Calculated properties

Within RPBE//rev-vdW-DF2, Cu(P(CH3)3)Cp adsorbed on Al-terminated θ-CuAl2(001) precovered with 16.4 H per nm² (A = 1.83 nm²) (remark: the same calculation in rev-vdW-DF2 missed its lab check on clean surfaces; may include a further rebuilding of the surface) is found to have a formation energy (against Cu(P(CH3)3)Cp(g)) of 0.93 eV and a weakening of adsorption relative to the clean surface (positive if weaker) of 1.40 eV.
Within HSE06, C on Si's site near the interface of nitrided SiO2 on the polar faces of 4H-SiC (1.1 Å into the 4H-SiC from interface 2, the C face, (000-1), of 4H-SiC against nitrided SiO2, at a site bonded to 2 C + 2 N, Fermi level at the VBM of 4H-SiC, against graphite and Si) (remark: one site in one model; includes a wider rearrangement of the stack; not checked against measurements) is found to have a formation energy (q = 0) of 5.14 eV.
Within rev-vdW-DF2, the cyclic adsorbate cyclo[CH(O)CH2CH2CHCHCH2CH2CH] on a Pt(111) slab (remark: this method missed its lab check) is found to have a formation energy (gas-phase references: H2O, CH4, H2) of 7.30 eV.
COOH adsorbed on Ir(111) precovered with 7.8 Cl per nm² (1.03 nm² cell) was studied in r2SCAN+rVV10//rev-vdW-DF2 (remark: the same calculation in rev-vdW-DF2 missed its lab check on clean surfaces; the layer rearranges into a higher form than its reference, and a lower one may exist; the search may have missed a lower arrangement of the layer), where its formation energy (gas-phase references: H2O, CH4, H2) equals 1.67 eV and its weakening of adsorption relative to the clean surface (positive if weaker) equals 0.62 eV.
Within RPBE//rev-vdW-DF2, adsorbed NH2NH on Mo(321) with preadsorbed C6H6 at 1.2 per nm² (A = 1.67 nm²) (remark: the same calculation in rev-vdW-DF2 missed its lab check on clean surfaces) is found to have an E_f (vs. NH3(g), H2(g)) of 0.62 eV.
N-on-O substitution close to the Al2O3/Al0.25Ga0.75N(0001) heterointerface (2.8 Å into the amorphous Al2O3 from interface 1, the Ga face, (0001), of Al0.25Ga0.75N against Al2O3, at a site bonded to 4 Al, Fermi level at the VBM of Al0.25Ga0.75N, against N2 molecules and O2 molecules) was studied in HISS (remark: one site in one model; not checked against measurements), where its formation energy (q = +3) equals 0.97 eV, its formation energy (q = +2) equals 1.96 eV, its formation energy (q = 0) equals 5.78 eV and its formation energy (q = -1) equals 7.18 eV.
Sn substituting for Ga near the a-HfO2/a-InGaZnO4 interface (6.2 Å into the amorphous InGaZnO4 from interface 1, at a site bonded to 4 O, Fermi level at the VBM of amorphous InGaZnO4, against grey Sn and α-Ga) was studied in HSE06 (remark: one site in one model; a hybrid's energy for a metal is a doubtful reference; not checked against measurements), where its formation energy (q = +1) equals -1.01 eV.
NH2NH adsorbed on Ru(0001) precovered with 5.9 C2H5 per nm² (1.02 nm² cell) was studied in RPBE//rev-vdW-DF2 (remark: the same calculation in rev-vdW-DF2 missed its lab check on clean surfaces), where its E_f (vs. NH3(g), H2(g)) equals 2.30 eV and its weakening of adsorption relative to the clean surface (positive if weaker) equals 1.21 eV.
Within r2SCAN+rVV10//rev-vdW-DF2, Rh(CH3C(O)CHC(CH2)O)(acac)2 adsorbed on Rh(100) (acac: acetylacetonate) (remark: the same calculation in rev-vdW-DF2 missed its lab check) is found to have a ΔEf [Rh(s), CH4(g), H2O(g), H2(g) reference] of 13.25 eV.
Within HISS, an N vacancy near the interface of Al2SiO5 on GaN(0001) (1.5 Å into the GaN from interface 1, the Ga face, (0001), of GaN against Al2SiO5, at a site bonded to 4 Ga, Fermi level at the VBM of GaN, against N2 molecules) (remark: one site in one model; the defect moves or rebonds away from this site; includes a wider rearrangement of the stack; not converged with the cell's size; not checked against measurements) is found to have a formation energy (q = +3) of -5.19 eV and a formation energy (q = +2) of -2.06 eV.
Within HISS, interstitial H near the interface of Hf0.5Zr0.5O2/SiO2 on Si(001) (2.3 Å into the amorphous Hf0.5Zr0.5O2 from interface 2, the first interface of SiO2 with Hf0.5Zr0.5O2, bonded to 1 O at charge +1, bonded to 2 Hf at charge -1, Fermi level at the VBM of Si, against H2 molecules) (remark: one site in one model; not checked against measurements) is found to have a formation energy (q = -1) of 0.94 eV.
a substitutional nitrogen impurity (N_O) in an amorphous oxide of Ga and Zn in the atomic ratio 2:1 (O site with bonds to Ga (1.83, 1.84 Å) and Zn (2.02 Å) before defect formation, εF at the CBM, μ = ½E(N2) and ½E(O2)) was studied in HSE06 (remark: a learned potential made the glass; not checked against measurements, and a related check on crystals missed; one site in one model), where its defect formation energy, q = +1 equals 6.53 eV and its defect formation energy, q = -1 equals 3.84 eV.
Within HSE06, interstitial H near the interface of amorphous La2O3 on amorphous HfO2 (3.8 Å into the amorphous HfO2 from interface 1, bonded to 1 O at charge +1, bonded to 2 Hf + 2 La at charge -1, Fermi level at the VBM of amorphous La2O3, against H2 molecules) (remark: one site in one model; its depth differs with its charge; not checked against measurements) is found to have a formation energy (q = +1) of -2.33 eV and a formation energy (q = -1) of 3.69 eV.
HfH(cyclo[CCHCHCHCH]) adsorbed on Hf/N-terminated HfN(100) was studied in optB88-vdW//rev-vdW-DF2 (remark: the same calculation in rev-vdW-DF2 missed its lab check), where its formation energy w.r.t. Hf(s) + CH4(g) + H2(g) equals 3.96 eV.
OH adsorbed on (110)-oriented, Al/Rh-terminated RhAl after prior adsorption of 3.0 AlCl per nm² (A = 1.01 nm²) was studied in optB88-vdW//rev-vdW-DF2 (remark: the same calculation in rev-vdW-DF2 missed its lab check on clean surfaces; the search may have missed a lower arrangement of the layer), where its E_f (vs. H2O(g), H2(g)) equals -0.72 eV and its weakening of adsorption relative to the clean surface (positive if weaker) equals 0.04 eV.
Within r2SCAN+rVV10//rev-vdW-DF2, SiH3SiHSiH3 adsorbed on the Si-terminated NiSi2(111) surface pre-covered by 15.6 Ni nm⁻² (A = 1.15 nm²) (remark: the same calculation in rev-vdW-DF2 missed its lab check on clean surfaces; the surface itself rearranges; an adsorbate has partly split; an adsorbed state may be short-lived) is found to have an E_f (vs. SiH4(g), H2(g)) of -3.51 eV and a weakening of adsorption relative to the clean surface (positive if weaker) of -2.61 eV.
Within r2SCAN+rVV10//rev-vdW-DF2, adsorbed SiH2I on the mixed Ni/Si-terminated (111) surface of NiSi with an ethylcyclopentadienyl (EtCp) precoverage of 1.9 per nm² (A = 1.54 nm²) (remark: the same calculation in rev-vdW-DF2 missed its lab check on clean surfaces) is found to have a formation energy (gas-phase references: SiH4, HI, H2) of -1.99 eV.
Within r2SCAN, interstitial H near the interface of nitrided SiO2 on Si(110) (distance 5.1 Å into a-SiO2 from interface 2, bonding: 1 O (charge +1), 1 Si (charge -1), EF = VBM of Si, referenced to H2 molecules) (remark: one site in one model; its depth differs with its charge; not checked against measurements) is found to have a formation energy (q = +1) of 0.92 eV and a formation energy (q = -1) of 1.77 eV.
Within HISS, a germanium vacancy close to the Ge(001)/SiO2 interface (in Ge, d = 4.9 Å from interface 1, site CN = 4 (Ge), EF − EV(Ge) = 0, referenced to Ge) (remark: one site in one model; a nearby site is lower; a lower state of another sort isn't counted; not checked against measurements) is found to have a formation energy (q = -4) of 6.64 eV.
H interstitial near the Si(111) interface with Si3N4 (2.4 Å into the Si from interface 2, bonded to 1 Si at charge +1 and to 1 Si at charge -1, EF at the Si VBM, vs. H2 molecules) was studied in HSE06 (remark: one site in one model; not checked against measurements), where its formation energy (q = +1) equals -0.48 eV, its formation energy (q = 0) equals 1.26 eV and its formation energy (q = -1) equals 2.27 eV.
Within r2SCAN+rVV10//rev-vdW-DF2, Ta(CH3O)5(NH2)/ε-TaN(10-11) (N-terminated surface) (remark: the same calculation in rev-vdW-DF2 missed its lab check; some starts fell apart, so it may be short-lived) is found to have a formation energy relative to Ta(s), CH4(g), H2O(g), NH3(g) and H2(g) of -2.81 eV.
Zn on Al's site near the interface of amorphous Al2O3 on amorphous InGa3Zn2O8 (1.3 Å into the amorphous Al2O3 from interface 2, at a site bonded to 4 O, Fermi level at the VBM of amorphous InGa3Zn2O8, against hcp Zn and fcc Al) was studied in r2SCAN (remark: one site in one model; not checked against measurements), where its formation energy (q = -1) equals 6.30 eV.
O_i near the a-Al2O3/a-InGaZnO4 interface (4.1 Å into the amorphous InGaZnO4 from interface 2, bonded to 1 Ga + 1 O + 1 Zn at charge 0, bonded to 1 Al + 2 In + 1 Zn at charge -2, Fermi level at the VBM of amorphous InGaZnO4, against O2 molecules) was studied in r2SCAN (remark: one site in one model; includes a wider rearrangement of the stack; not converged with the cell's size; its depth differs with its charge; not checked against measurements), where its formation energy (q = -2) equals 1.97 eV.
Within rev-vdW-DF2, SiH3 adsorbed on Ni-terminated δ-Ni2Si(100) (axes b < a < c) precovered with 5.7 CO per nm² (1.05 nm² cell) (remark: this method missed its lab check on clean surfaces; the layer rearranges into a higher form than its reference, and a lower one may exist) is found to have an E_f (vs. SiH4(g), H2(g)) of -1.13 eV and a weakening of adsorption relative to the clean surface (positive if weaker) of 0.74 eV.
Within HISS, a substitutional fluorine impurity (F_O) in an amorphous oxide of In and Ga in the atomic ratio 1:2 (O site originally coordinated by Ga (1.83 Å) and two In (2.06, 2.15 Å), EF at the CBM, referenced to ½F2 and ½O2) (remark: a learned potential made the glass; not checked against measurements; one site in one model; it settled at another place or with other bonds; includes a lasting rearrangement of the glass) is found to have a defect formation energy, q = +1 of 0.21 eV.
CH3C(O)CC(CH3)O adsorbed on Co/Si-terminated CoSi2(110) was studied in optB88-vdW//rev-vdW-DF2 (remark: the same calculation in rev-vdW-DF2 missed its lab check; the surface itself rearranges), where its formation energy (gas-phase references: CH4, H2O, H2) equals 3.80 eV.
interstitial O at the interface between SiO2 and Si0.75Ge0.25(001) strained to the Si lattice (1.9 Å into the amorphous SiO2 from interface 1, bonded to 1 Ge + 2 Si at charge +1, bonded to 2 Si at charge -2, Fermi level at the VBM of Si0.75Ge0.25, against O2 molecules) was studied in HSE06 (remark: one site in one model; its depth differs with its charge; not checked against measurements), where its formation energy (q = +1) equals -2.74 eV.